Calculated properties

Formula, Case, Functional, Remark, Reaction barrier measured from the adsorbed reactant [eV]
the reaction Ir(cyclo[CH2CHCHCHCHCH])(EtCp)* → Ir(EtCp)* + cyclo[CH2CHCHCHCHCH]* on Ir(100), -, r²SCAN+rVV10//rev-vdW-DF2, "the same calculation in rev-vdW-DF2 missed its lab check; an adsorbate's ring lies on the surface, and has nearly left its metal", 0.80
Al(C2H5)3I* → Al(C2H5)3* + I* on Al/Cu-terminated θ-CuAl2(101), -, r²SCAN+rVV10//rev-vdW-DF2, "the same calculation in rev-vdW-DF2 missed its lab check; only an estimate, as no saddle converged", 0.22
reaction Ru(cymene)(tmm)* → Ru(cyclo[C(C(CH3)2)CHCHC(CH3)CHCH])(tmm)* + H* on Ru(0001) precovered with 7.5 NH per nm², "1.59 nm² cell, cymene: p-cymene, tmm: trimethylenemethane", RPBE//rev-vdW-DF2, "the layer has a lower arrangement that the search missed; the reactant is unbound in this method, so this means little", 2.85
reaction Rh(acac)(cod)* → Rh(CH3C(O)CHC(CH2)O)(cod)* + H* on Rh(211) precovered with 1.1 acac per nm², "1.78 nm² cell, acac: acetylacetonate, cod: 1,5-cyclooctadiene", RPBE//rev-vdW-DF2, "the reactant is unbound in this method, so this means little", 0.52